Q: What does LAK on r²SCAN geometries give for an H atom (of a hydroxyl; nearest O at 1.005 and 1.56 Å; its O has Ga at 1.91 Å (which has 4 O), Zn at 1.98 Å (4 O), Zn at 2.24 Å (5 O)) at an O vacancy holding two H (charge +2; as one H on metal and a hydroxyl; the missing O was bonded to 3 Ga; nearest metals Ga at 1.8 Å, Ga at 1.8 Å, Ga at 2.5 Å, Ga at 3.3 Å and Ga at 3.4 Å) in amorphous gallium zinc oxide with an atomic Ga:Zn ratio of 5:1 (remark: such values missed their lab check, which had only other elements; a learned potential made the glass)?
A: The quadrupolar coupling C_Q(²H) is 0.173 MHz and the quadrupolar asymmetry is 0.03.

Task: estimate the LAK on r²SCAN geometries result for an H atom (neighbours Zn at 1.54 Å (which has 2 O), Zn at 1.79 Å (4 O); nearest O at 2.26 and 2.61 Å) at an O vacancy holding one H (charge +1; as H on metal; the missing O was bonded to 1 Ga and 3 Zn; nearest metals Zn at 2.0 Å, Zn at 2.0 Å, Ga at 2.1 Å, Zn at 2.1 Å and Ga at 3.2 Å) in amorphous gallium zinc oxide with an atomic Ga:Zn ratio of 1:1 (remark: such values missed their lab check, which had only other elements; a learned potential made the glass).
Answer: quadrupolar coupling C_Q(²H) 0.101 MHz and quadrupolar asymmetry 0.05

Task: estimate the DFT (r2SCAN) result for an H atom (neighbours Zn at 1.60 Å (which has 3 O), Zn at 1.76 Å (4 O); nearest O at 2.47 and 2.49 Å) at an O vacancy holding one H (charge -1; as H on metal; the missing O was bonded to 1 Ga and 2 Zn; nearest metals Zn at 1.3 Å, Zn at 2.0 Å, Ga at 2.7 Å, Ga at 3.2 Å and Ga at 3.4 Å) in amorphous gallium zinc oxide with an atomic Ga:Zn ratio of 1:2 (remark: such values missed their lab check, which had only other elements; a learned potential made the glass; metals trap two of the electrons, and in HSE06 such forms are almost never as stable as charge +1).
Answer: quadrupolar coupling C_Q(²H) 0.051 MHz and quadrupolar asymmetry 0.86

Task: estimate the DFT (r2SCAN) result for an H atom (neighbours Zn at 1.78 Å (which has 4 O), In at 1.86 Å (4 O), In at 2.33 Å (5 O); nearest O at 2.43 and 2.45 Å) at an O vacancy with one H 2.9 Å away (charge -1; as H on metal; the missing O was bonded to 1 In and 3 Zn; the metals nearest to the vacant site are Zn at 1.5 Å, Zn at 1.6 Å, Zn at 1.9 Å, In at 2.7 Å and In at 2.9 Å) in amorphous indium zinc oxide with an atomic In:Zn ratio of 1:2 (remark: such values missed their lab check, which had only other elements; a learned potential made the glass; metals trap two of the electrons, and in HSE06 such forms are almost never as stable as charge +1).
Answer: quadrupolar coupling C_Q(²H) -0.040 MHz and quadrupolar asymmetry 0.53

Q: What does LAK on r²SCAN geometries give for an H atom (neighbours In at 1.96 Å (which has 5 O), In at 2.02 Å (4 O); nearest O at 2.55 and 2.64 Å) at interstitial H (charge -1; as H on metal; nearest metals In at 2.0 Å, In at 2.0 Å, Ga at 2.6 Å, Zn at 3.2 Å and In at 3.3 Å) in amorphous In-Ga-Zn oxide (In:Ga:Zn = 2:3:1) (remark: such values missed their lab check, which had only other elements; a learned potential made the glass; usually not the lowest form at this charge)?
A: The quadrupolar coupling C_Q(²H) is 0.049 MHz and the quadrupolar asymmetry is 0.13.

Q: What does DFT (r2SCAN) give for an H atom (neighbours In at 1.74 Å (which has 4 O); nearest O at 2.62 and 2.71 Å) at an O vacancy holding two H (charge 0; as two H on metals; the missing O was bonded to 1 In and 2 Zn; nearest metals Zn at 2.0 Å, In at 2.1 Å, Zn at 2.3 Å, In at 3.4 Å and In at 3.4 Å) in amorphous indium zinc oxide with an atomic In:Zn ratio of 2:1 (remark: such values missed their lab check, which had only other elements; a learned potential made the glass)?
A: The quadrupolar coupling C_Q(²H) is 0.062 MHz and the quadrupolar asymmetry is 0.08.

Q: What does HSE06 on r²SCAN geometries give for an H atom (neighbours Zn at 1.65 Å (which has 3 O), Zn at 1.78 Å (3 O); nearest O at 2.70 and 2.90 Å) at an O vacancy holding one H (charge +1; as H on metal; the missing O was bonded to 1 In and 3 Zn; nearest metals Zn at 2.0 Å, Zn at 2.1 Å, In at 2.4 Å, Zn at 2.8 Å and Zn at 3.4 Å) in amorphous indium zinc oxide with an atomic In:Zn ratio of 1:3 (remark: such values missed their lab check, which had only other elements; a learned potential made the glass; the sign means little, as η is near 1)?
A: The quadrupolar coupling C_Q(²H) is -0.042 MHz and the quadrupolar asymmetry is 0.95.

Task: estimate the DFT (r2SCAN) result for an H atom (of a hydroxyl; nearest O at 1.007 and 1.53 Å; its O has Ga at 2.09 Å (which has 5 O), In at 2.23 Å (5 O), In at 2.35 Å (6 O)) at interstitial H (charge +1; as a hydroxyl; nearest metals Ga at 2.3 Å, In at 2.4 Å, In at 2.6 Å, Ga at 2.7 Å and In at 2.9 Å) in amorphous indium gallium oxide with an atomic In:Ga ratio of 1:2 (remark: such values missed their lab check, which had only other elements; a learned potential made the glass).
Answer: quadrupolar coupling C_Q(²H) 0.168 MHz and quadrupolar asymmetry 0.12

Q: What does DFT (r2SCAN) give for an H atom (of a hydroxyl; nearest O at 0.989 and 1.76 Å; its O has Ga at 1.92 Å (which has 4 O), In at 2.15 Å (6 O)) at an O vacancy holding two H (charge +2; as one H on metal and a hydroxyl; the missing O was bonded to 1 In, 1 Ga and 1 Zn; nearest metals Ga at 1.7 Å, In at 2.3 Å, Zn at 2.4 Å, In at 3.3 Å and Zn at 3.4 Å) in amorphous In-Ga-Zn oxide (In:Ga:Zn = 2:1:2) (remark: such values missed their lab check, which had only other elements; a learned potential made the glass)?
A: The quadrupolar coupling C_Q(²H) is 0.220 MHz and the quadrupolar asymmetry is 0.09.

Task: estimate the HSE06 on r²SCAN geometries result for an H atom (neighbours Zn at 1.60 Å (which has 3 O), Zn at 1.91 Å (5 O); nearest O at 2.60 and 2.63 Å) at interstitial H (charge -1; as H on metal; nearest metals Zn at 1.6 Å, Zn at 1.9 Å, Ga at 2.5 Å, Zn at 2.6 Å and Ga at 3.0 Å) in a-InGaZnO (In:Ga:Zn = 1:1:2) (remark: such values missed their lab check, which had only other elements; a learned potential made the glass; usually not the lowest form at this charge).
Answer: quadrupolar coupling C_Q(²H) 0.059 MHz and quadrupolar asymmetry 0.40

Task: estimate the DFT (r2SCAN) result for an H atom (neighbours Ga at 1.71 Å (which has 3 O), Zn at 1.83 Å (3 O), Zn at 2.23 Å (4 O); nearest O at 2.40 and 2.59 Å) at an O vacancy holding one H (charge -1; as H on metal; the missing O was bonded to 2 Ga and 1 Zn; nearest metals Ga at 1.4 Å, Ga at 1.6 Å, Zn at 1.7 Å, Zn at 3.2 Å and Zn at 3.3 Å) in amorphous gallium zinc oxide with an atomic Ga:Zn ratio of 1:5 (remark: such values missed their lab check, which had only other elements; a learned potential made the glass; it may ionize in a larger cell; metals trap two of the electrons, and in HSE06 such forms are almost never as stable as charge +1).
Answer: quadrupolar coupling C_Q(²H) 0.033 MHz and quadrupolar asymmetry 0.57

Q: What does DFT (r2SCAN) give for an H atom (neighbours Zn at 1.70 Å (which has 3 O), In at 1.91 Å (5 O), In at 2.18 Å (5 O); nearest O at 2.41 and 2.47 Å) at interstitial H (charge -1; as H on metal; nearest metals Zn at 1.7 Å, In at 1.9 Å, In at 2.2 Å, In at 2.8 Å and In at 3.2 Å) in a-InGaZnO (In:Ga:Zn = 3:1:2) (remark: such values missed their lab check, which had only other elements; a learned potential made the glass; usually not the lowest form at this charge)?
A: The quadrupolar coupling C_Q(²H) is -0.038 MHz and the quadrupolar asymmetry is 0.83.

Q: What does DFT (r2SCAN) give for an H atom (neighbours Ga at 1.63 Å (which has 4 O), In at 2.06 Å (5 O); nearest O at 2.52 and 2.55 Å) at an O vacancy holding two H (charge 0; as two H on metals; the missing O was bonded to 2 In and 1 Ga; nearest metals Ga at 1.7 Å, In at 2.2 Å, In at 2.2 Å, In at 3.6 Å and Ga at 3.7 Å) in amorphous indium gallium oxide with an atomic In:Ga ratio of 1:1 (remark: such values missed their lab check, which had only other elements; a learned potential made the glass)?
A: The quadrupolar coupling C_Q(²H) is 0.069 MHz and the quadrupolar asymmetry is 0.08.

Task: estimate the HSE06 on r²SCAN geometries result for an H atom (neighbours Ga at 1.57 Å (which has 4 O); nearest O at 2.52 and 2.61 Å) at an O vacancy with one H 2.6 Å away (charge -1; as H on metal; the missing O was bonded to 1 In and 2 Ga; the metals nearest to the vacant site are Ga at 1.4 Å, In at 1.9 Å, Ga at 2.1 Å, Zn at 3.1 Å and Ga at 3.4 Å) in amorphous In-Ga-Zn oxide (In:Ga:Zn = 1:4:1) (remark: such values missed their lab check, which had only other elements; a learned potential made the glass; metals trap two of the electrons, and in HSE06 such forms are almost never as stable as charge +1).
Answer: quadrupolar coupling C_Q(²H) 0.070 MHz and quadrupolar asymmetry 0.12

Task: estimate the DFT (r2SCAN) result for an H atom (neighbours Zn at 1.72 Å (which has 4 O), In at 1.76 Å (4 O); nearest O at 2.22 and 2.64 Å) at interstitial H (charge -1; as H on metal; nearest metals Zn at 1.7 Å, In at 1.8 Å, Zn at 2.8 Å, Ga at 3.1 Å and In at 3.2 Å) in a-InGaZnO (In:Ga:Zn = 3:1:1) (remark: such values missed their lab check, which had only other elements; a learned potential made the glass; usually not the lowest form at this charge).
Answer: quadrupolar coupling C_Q(²H) 0.068 MHz and quadrupolar asymmetry 0.32

Q: What does HSE06 on r²SCAN geometries give for an H atom (neighbours Ga at 1.64 Å (which has 4 O), In at 2.26 Å (5 O); nearest O at 2.53 and 2.75 Å) at an O vacancy holding one H (charge +1; as H on metal; the missing O was bonded to 2 In and 2 Ga; nearest metals Ga at 1.8 Å, In at 2.2 Å, Ga at 2.3 Å, In at 2.4 Å and Ga at 3.4 Å) in amorphous In-Ga oxide (In:Ga = 2:1) (remark: such values missed their lab check, which had only other elements; a learned potential made the glass; the structure isn't a minimum in HSE06)?
A: The quadrupolar coupling C_Q(²H) is 0.066 MHz and the quadrupolar asymmetry is 0.11.

Q: What does HSE06 on r²SCAN geometries give for an H atom (of a hydroxyl; nearest O at 0.992 and 1.77 Å; its O has Ga at 1.91 Å (which has 4 O), Ga at 1.95 Å (5 O)) at interstitial H (charge +1; as a hydroxyl; nearest metals Ga at 2.3 Å, Ga at 2.5 Å, Ga at 2.6 Å, Ga at 2.7 Å and Ga at 2.9 Å) in amorphous In-Ga oxide (In:Ga = 1:5) (remark: such values missed their lab check, which had only other elements; a learned potential made the glass)?
A: The quadrupolar coupling C_Q(²H) is 0.213 MHz and the quadrupolar asymmetry is 0.08.

Task: estimate the LAK on r²SCAN geometries result for an H atom (neighbours Zn at 1.69 Å (which has 4 O), In at 1.83 Å (5 O); nearest O at 2.58 and 2.60 Å) at an O vacancy holding one H (charge -1; as H on metal; the missing O was bonded to 3 In and 1 Zn; nearest metals In at 2.1 Å, In at 2.1 Å, In at 2.4 Å, Zn at 2.4 Å and Zn at 3.0 Å) in amorphous form of InGaZnO4 (remark: such values missed their lab check, which had only other elements; a learned potential made the glass; it may ionize in a larger cell; metals trap two of the electrons, and in HSE06 such forms are almost never as stable as charge +1).
Answer: quadrupolar coupling C_Q(²H) 0.049 MHz and quadrupolar asymmetry 0.74

Task: estimate the LAK on r²SCAN geometries result for an H atom (neighbours Zn at 1.58 Å (which has 3 O), Ga at 1.76 Å (4 O); nearest O at 2.35 and 2.44 Å) at an O vacancy with one H 3.7 Å away (charge -1; as H on metal; the missing O was bonded to 1 In, 1 Ga and 2 Zn; the metals nearest to the vacant site are Zn at 1.6 Å, In at 2.0 Å, In at 2.2 Å, Zn at 2.3 Å and Ga at 3.0 Å) in a-InGaZnO (In:Ga:Zn = 4:2:3) (remark: such values missed their lab check, which had only other elements; a learned potential made the glass; it may ionize in a larger cell; metals trap two of the electrons, and in HSE06 such forms are almost never as stable as charge +1).
Answer: quadrupolar coupling C_Q(²H) 0.091 MHz and quadrupolar asymmetry 0.20

Task: estimate the DFT (r2SCAN) result for an H atom (neighbours Ga at 1.55 Å (which has 3 O); nearest O at 2.49 and 2.52 Å) at an O vacancy with one H 3.9 Å away (charge -1; as H on metal; the missing O was bonded to 2 Ga and 1 Zn; the metals nearest to the vacant site are Zn at 1.2 Å, Ga at 1.8 Å, Ga at 2.2 Å, Zn at 3.1 Å and Zn at 3.6 Å) in a-InGaZnO (In:Ga:Zn = 1:3:2) (remark: such values missed their lab check, which had only other elements; a learned potential made the glass; metals trap two of the electrons, and in HSE06 such forms are almost never as stable as charge +1; includes a lasting rearrangement of the glass).
Answer: quadrupolar coupling C_Q(²H) 0.076 MHz and quadrupolar asymmetry 0.09

Task: estimate the HSE06 on r²SCAN geometries result for an H atom (neighbours Zn at 1.68 Å (which has 3 O), In at 1.87 Å (4 O), Zn at 2.23 Å (4 O); nearest O at 2.57 and 2.62 Å) at interstitial H (charge -1; as H on metal; nearest metals Zn at 1.7 Å, In at 1.9 Å, Zn at 2.2 Å, Zn at 3.3 Å and In at 3.5 Å) in a-InGaZnO (In:Ga:Zn = 5:1:6) (remark: such values missed their lab check, which had only other elements; a learned potential made the glass; usually not the lowest form at this charge).
Answer: quadrupolar coupling C_Q(²H) 0.064 MHz and quadrupolar asymmetry 0.36